Calculated properties

At the PBE0-D3(BJ) on r2SCAN+rVV10 geometries level, the reaction Si-O + NH3 → Si-NH2 + H-O of one molecule with one Si-O bond in organosilicate glass (SiCOH) with two methyl groups to three Si (modelled as Si27C18O45H54) (at one 1.63 Å bond picked for a low product, with the attacked Si bonded to 3 O and 1 C, and the leaving O to 2 Si at an angle of 138° to the bond) (remark: not checked against measurements; the glass is a bond-switching model) shows an energy of the molecular precursor state relative to the gas-phase molecule plus the empty glass of 0.36 eV. At the r2SCAN+rVV10 level, the reaction Ru(EtCp)(dmpd) → Ru(dmpd)* + EtCp* (Ru(EtCp)(dmpd) = (2,4-dimethylpentadienyl)(ethylcyclopentadienyl)ruthenium) on bare Mo(110) surface (1.12 nm² supercell) (remark: not checked against measurements) shows an energy of the adsorbed products relative to the separated reactants of -4.27 eV. At the HSE06 ΔSCF on r2SCAN geometries level, interstitial C next to interstitial N in 4H-SiC (P63mc) (4H polytype, charge -1, on the C site with 4 Si at 1.89 Å, atom: N with 1 C at 1.45 Å and 2 Si at 1.65 to 1.71 Å, part of the defect) (remark: such values missed their lab check) shows a N 1s core-level binding energy shift relative to substitutional N on the C site in charge state +1 of -2.88 eV. According to DFT (LDA), wz-Al₀.₇₅Sc₀.₂₅N with a cation-site Lu concentration of 12.5% (σ = 0, single SQS configuration, Al₃₀Sc₁₂Lu₆N₄₈) (remark: the same calculation in r2SCAN+rVV10 missed its lab check) has a k_t² of 27.0 %. At the LAK on r2SCAN geometries level, an O atom (bonded to 3 In; to 4 In without the defect; 2.84 Å from the defect) at interstitial H (charge -1; as H on metal; nearest metals In at 1.7 Å, In at 1.9 Å, In at 2.7 Å, In at 2.8 Å and In at 3.4 Å) in amorphous In-Zn oxide (In:Zn = 1:1) (remark: such values missed their lab check; a learned potential made the glass; usually not the lowest form at this charge) shows a ¹⁷O quadrupolar coupling constant C_Q of 3.67 MHz. According to hybrid DFT (HSE06), phosphorus on the nitrogen site in beta-silicon nitride (charge -1, spin 1/2, on the N site with 3 Si at a mean 1.74 Å, about C1 symmetry, nucleus: Si with 4 N at 1.70 to 1.74 Å, 3.19 Å from the atom with the most spin) (remark: this charge is never the stable one) has a Voronoi atomic spin population ρ of 0.034 electrons, a s-projected spin magnetization within the atom's PAW sphere of 0.013 electrons, a l = 1 component of the spin population in the atom's PAW sphere of 0.019 electrons and a d-orbital spin population in the atom's PAW sphere of 0.002 electrons. At the transition-state theory on rev-vdW-DF2//r2SCAN+rVV10 level, tricarbonyl(trimethylenemethane)ruthenium adsorbed on a full inhibitor layer of ethanethiol (bound by EtSH → C2H5S* + ½ H2; 6.3 per nm²), less one molecule per cell, on bare Ru(0001) surface (1.57 nm² periodic slab, gas held at 10 Pa) (remark: not checked against measurements; with estimated vibrations) shows a log10(equilibrium coverage) of the molecularly adsorbed species at 250 °C, as a fraction of sites and with reactions neglected of -10.8. At the HSE06-D3(BJ)//r2SCAN+rVV10 level, the reaction BH2* + H* → BH* + H2(g) (elimination from an adsorbed fragment; the group's H leaves with the other site's H) at two neighbouring rebonded atoms at a step's foot (Si-BH2 and Si-H) on stepped Si(001)-(2×1) with rebonded SB steps, H-terminated except at the reaction site (4.73 nm² surface cell) (remark: not checked against measurements; a state with two lone dangling bonds may have a lower, spin-polarized form; other bonds change too; the initial surface has a lower form; the path's product lies well above the lowest; the surface rearranged as it relaxed) shows an E_rxn to fully separated products of 1.59 eV. At the r2SCAN-D4//ωB97X-D3(BJ) level, gaseous BMe2(NHMe) (name: dimethyl(methylamino)borane) (remark: not checked against measurements) shows an adiabatic IP of 8.66 eV. According to RPBE//r2SCAN+rVV10, the reaction ethanedithiol → C2H5S2* + H* (by S-H scission, with the H going to the surface's N; ethanedithiol = 1,2-ethanedithiol) on TiN(100) (clean surface) (1.16 nm² supercell) (remark: r2SCAN+rVV10 missed its lab check on barriers) has an apparent activation energy relative to the separated reactants of 0.25 eV. According to scalar-relativistic r2SCAN, an isolated neutral Sb–Cs atom pair (lowest state identified, spin-unrestricted SCF) has a ⟨S²⟩ value at R = 0.8 Å of 6.01, a ⟨S²⟩ value at R = 0.9 Å of 1.60, a ⟨S²⟩ value at R = 1 Å of 0.00, a ⟨S²⟩ value at R = 1.1 Å of 0.00, a ⟨S²⟩ value at R = 1.2 Å of 0.00 and a ⟨S²⟩ value at R = 1.3 Å of 0.00. According to r2SCAN+rVV10, a rearranged form of bare β-Ga2O3(010), after replacing 0.7 O per nm² by S (1.37 nm² surface cell) has a back-bond scission count per cell of 0.0. According to PBEsol ΔSCF on HSE06 geometries, a Si atom (bonded to 3 Si at 2.35 to 2.40 Å; 0.0 Å from the defect's centre; 0.4 Å into the Si from the Si/SiO2 interface at the channel's upper face) at a Si dangling bond (backed by three Si) (charge -1; 0.4 Å into the Si from the Si/SiO2 interface at the channel's upper face) in a stack of La-doped HfO2/SiO2 on Si(001) (remark: atoms' shifts narrowly missed their lab check; one small model of the interface; the frozen core made Si's shifts 12% too large in test molecules) has an EB(Si 2p, with defect) − EB(Si 2p, same atom without defect) of -1.14 eV, a Si 2p binding-energy shift excluding final-state screening, vs. the same atom with no defect of -0.85 eV and a core-hole screening contribution to the Si 2p shift with respect to the same atom in the absence of the defect of -0.29 eV. According to HSE06 ΔSCF on r2SCAN geometries, an O atom (neighbours Zn at 1.90 Å (which has 4 O), Zn at 1.92 Å (4 O), Zn at 1.96 Å (4 O), In at 2.22 Å (5 O)) in amorphous oxide of In and Zn in the atomic ratio 1:5 (defect-free, melt-quenched sample 1) (remark: not checked against measurements; a learned potential made the glass) has a ΔBE(O 1s) relative to the O mean in the defect-free film of 0.68 eV. At the transition-state theory on HSE06-D3(BJ)//r2SCAN+rVV10 level, the reaction Si2H6(g) → Si2H5* + H* (dissociative adsorption) at the two atoms of one dimer (bare Ge and bare Ge) on clean Si(001)-2×1 covered by a two-atomic-layer Ge overlayer (2.36 nm² surface cell) (remark: r2SCAN+rVV10 missed its lab check on barriers) shows a log10 of the reaction rate per free site in s⁻¹ from the gas at 1 Torr and 400 °C of 2.4, a log10 of the reaction rate per free site in s⁻¹ from the gas at 1 Torr and 600 °C of 2.3, a log10 of the reaction rate per free site in s⁻¹ from the gas at 1 Torr and 800 °C of 2.3, a log10 of the reaction rate per free site in s⁻¹ from the gas at 1 Torr and 1000 °C of 2.3, a log₁₀ of the first-order rate constant for reaction from the adsorbed state, in s⁻¹, at 400 °C of 7.8 and a log₁₀ of the first-order rate constant for reaction from the adsorbed state, in s⁻¹, at 600 °C of 8.7. According to LAK on r2SCAN geometries, an In atom (bonded to 5 O at 2.11 to 2.19 Å) in amorphous In-Ga-Zn-O (In:Ga:Zn = 2:1:1) (defect-free, melt-quenched sample 3) (remark: such values missed their lab check, which had only other elements; a learned potential made the glass) has a QCC C_Q for In-115 of 259 MHz.